Simulation summary

the gas-phase dissociation BHI2 → BHI + I by ωB97M-V//ωB97X-D3(BJ) (remark: not checked against measurements) → BDE at 0 K 3.52 eV
Ni-substituted Σ5 (310)[001] STGB (Ru site) of CsCl-type RuAl, solute coverage 1.18 atoms/nm² by PBEsol (remark: not checked against measurements; the solute's site lies off the boundary plane) → lowest segregation energy relative to the same kind of site in bulk RuAl (negative if bound) 0.15 eV
amorphous TiO₂ with one added Mo atom, charge state q = +5, electron chemical potential at midgap, average over the cells' most stable sites by PBEsol on r²SCAN geometries (remark: not checked against measurements; a learned potential made the glass) → solution energy relative to bulk Mo -4.05 eV, insertion energy relative to an isolated Mo atom -11.17 eV
gaseous GeCl4, from the crystal with space group P21/c, 4 formula units per primitive cell by rev-vdW-DF2 → molecular dipole moment 0.00 D, lowest harmonic vibrational frequency 117 cm⁻¹, mean distance between bonded germanium and chlorine atoms 2.132 Å
amorphous In2O3, O atom (bonded to 4 In; 2.83 Å from the defect) at an O vacancy (charge +2; the missing O was bonded to 4 In; nearest metals In at 2.1 Å, In at 2.2 Å, In at 2.9 Å, In at 3.0 Å and In at 3.9 Å) by LAK on r²SCAN geometries (remark: such values missed their lab check; a learned potential made the glass) → ¹⁷O C_Q -2.43 MHz
amorphous InGaZnO₄, Ga atom (bonded to 4 O at 1.85 to 1.89 Å), quenched sample no. 1, free of defects by HSE06 on r²SCAN geometries (remark: such values missed their lab check; a learned potential made the glass) → NQCC C_Q for Ga-71 13.1 MHz
gaseous TiCl3(dmae), dmae: 2-dimethylaminoethoxo by PBE0-D3(BJ) → μ 6.88 D, HOMO eigenvalue -8.22 eV, computed ε_LUMO − ε_HOMO 5.48 eV, zero-point energy (ZPE) 396.2 kJ/mol, S°_298 473 J/(mol K), harmonic IR peak position of the most intense band 1138 cm⁻¹
ZnMe2 adsorbed on bare Co(0001), coverage 1.19 per nm², reacted: split into ZnCH3 (on Co) and CH3 (on Co), 1 Zn-C bond opened by rev-vdW-DF2 (remark: the same calculation in r2SCAN+rVV10 missed its lab check; other products may be lower) → reactive adsorption energy from the gas (negative if exothermic) -1.79 eV
Ir adatom (single atom) on defect-free freestanding graphene by HSE06+rVV10 on r²SCAN+rVV10 geometries (remark: not checked against measurements) → energy barrier for passing through the monolayer from the landing site 7.74 eV
a free-standing (100) film of 8 cation layers cut from tetragonal (P42/nmc) HfO2, indexed on a 3.6 × 3.6 × 5.2 Å cell, with 1 × (O added as a peroxide) on each face per 37 Å² cell by PBEsol on r²SCAN+rVV10 geometries (remark: not checked against measurements) → parent-crystal ΔE vs. bulk monoclinic (P21/c) 134.8 meV per cation
the reaction Br2* → 2 Br* on Si-terminated tetragonal WSi2(112) by harmonic transition-state theory on optB88-vdW//rev-vdW-DF2 (remark: the same calculation in rev-vdW-DF2 missed its lab check on barriers; no saddle, as the path falls straight to the products; a reactant or product has no intact minimum) → log10 k_b (s⁻¹ per site, unit coverages) at 300 °C -2.3
beta-Si₃N₄, Au replacing Si (Au_Si), charge +1, spin 1, about C1 symmetry, nucleus: N with 2 Si at 1.69 to 1.70 Å and 1 Au at 2.14 Å, 3.14 Å from the atom with the most spin by HSE06 → ¹⁴N Fermi contact hyperfine constant 21.8 MHz, nitrogen-14 anisotropic hyperfine parameter (A∥ − a)/2 9.82 MHz, ¹⁴N nuclear quadrupole coupling constant 4.00 MHz, η_EFG 0.84, net unpaired spin inside the atomic Voronoi polyhedron 0.422 electrons, spin-up minus spin-down s occupation in the atom's PAW sphere 0.020 electrons
bare tungsten(110), tetraisopropoxohafnium adsorbed on a full inhibitor layer of bis(dimethylamino)dimethylsilane (bound by SiMe2(NMe2)2 → SiC4H12N* + C2H6N*; 1.3 per nm²), less one molecule per cell,, lateral cell area 1.48 nm², under 10 Pa of gas by transition-state theory on r²SCAN+rVV10 (remark: not checked against measurements; with estimated vibrations) → base-10 logarithm of the equilibrium fractional coverage of the intact adsorbate at 250 °C, without reactions 0.0
the reaction TiNI3* → TiNI2* + I* on N/Ti-terminated TiN(100) by harmonic transition-state theory on optB88-vdW//rev-vdW-DF2 (remark: the same calculation in rev-vdW-DF2 missed its lab check on barriers) → log10(k_f/s⁻¹) at 200 °C 9.3, log10(k_f/s⁻¹) at 300 °C 9.8, log10(k_f/s⁻¹) at 400 °C 10.2, log10 k_b (s⁻¹ per site, unit coverages) at 300 °C 10.1
a-In-Zn-O (cation ratio In:Zn = 1:3), Zn atom (bonded to 4 O; 2.54 Å from the defect) at an O vacancy holding two H (charge +2; as one H on metal and a hydroxyl; the missing O was bonded to 2 In and 2 Zn; nearest metals Zn at 1.8 Å, Zn at 2.3 Å, In at 2.5 Å, In at 2.6 Å and Zn at 2.8 Å) by LAK on r²SCAN geometries (remark: such values missed their lab check; a learned potential made the glass) → ⁶⁷Zn C_Q 23.9 MHz
aqueous cleavage of the Si-Si bond of SiH(NH2)2-SiH3 (a cluster model of silicon-rich nitride) by OH⁻, associative pathway, 3 additional explicit waters, etchant concentration 1 mol/L by LC-ωPBE-D3(BJ)/SMD//B3LYP-D4 (remark: this method missed its lab check) → Gibbs free energy of activation ΔG‡ at 25 °C for the greatest climb from the reactants or any previously reached minimum 49.3 kJ/mol, log10 of the Eyring rate constant per bond (s⁻¹) at 25 °C and 1 M etchant 4.2